- CaZnP2O7 [P21/c]: r²SCAN me*[010] 0.52 m_e, conduction-band effective mass along the bc-plane normal 0.53 m_e, electron effective mass along [001] 0.55 m_e
- Nb3CSe3 [P21/m]: r²SCAN ε″ (interband, 0.5 eV) 29, ε″ (interband, 0.75 eV) 28, ε″ (interband, 1 eV) 21, ε″ (interband, 1.25 eV) 19, ε″ (interband, 1.5 eV) 23, ε″ (interband, 2 eV) 18
- RhIr(BO3)2 [R-3]: r²SCAN m*_DOS (electrons) 8.2 m_e, effective DOS Nc (T = 300 K) 5.9e+20 cm⁻³, energy offset of the second conduction band from the first 0.15 eV, effective mass of holes 3.7 m_e, m*_DOS,h 13 m_e, effective DOS Nv (T = 300 K) 1.2e+21 cm⁻³
- HgSb2I6 [P-31m]: r2SCAN+rVV10 mean Bader atomic volume of mercury 40.6 Å³, mean Bader atomic volume of antimony 23.3 Å³, mean Bader atomic volume of iodine 48.2 Å³
- Cu2NiSn intermetallic [P4/mmm]: r²SCAN ε″ (interband, 3 eV) 9.5, ε″ (interband, 5 eV) 8.2
- cesium thulium uranium selenide Cs2Tm2USe6 [C2/m]: r2SCAN+rVV10 cell volume per atom 33.8 Å³ per atom
- copper chromium tin sulfide Cu2Cr3SnS8 [R-3m]: r²SCAN magnetic moment 0.00 μ_B/atom
- Sr3Sb2O [Pbam]: r2SCAN+rVV10 calculated band-gap energy 0.33 eV
- antiperovskite Fe3AgN: r²SCAN mean Bader atomic volume of iron 10.7 Å³, mean Bader atomic volume of silver 17.4 Å³, mean Bader atomic volume of nitrogen 8.9 Å³
- vanadium tungsten silicide V5WSi2 [P-4m2]: r²SCAN V 3d PDOS at EF (states/eV/V atom) 1.48, W 5d PDOS at EF (states/eV/W atom) 0.55, Si 3p PDOS at EF (states/eV/Si atom) 0.15
- sodium silver tin chloride NaAgSnCl6 [P-31c]: r2SCAN+rVV10 occupation n_4d per Ag atom 9.9, VBM-referenced center of mass of the occupied Ag 4d partial DOS -1.50 eV, occupation n_5s per Sn atom 1.1, VBM-referenced center of mass of the occupied Sn 5s partial DOS -8.43 eV, occupation n_5p per Sn atom 1.8, occupation n_3p per Cl atom 5.5
- strontium lanthanum carbide SrLaC4 [C2/m]: r²SCAN 46 component of the elastic stiffness tensor in Voigt notation 17.6 GPa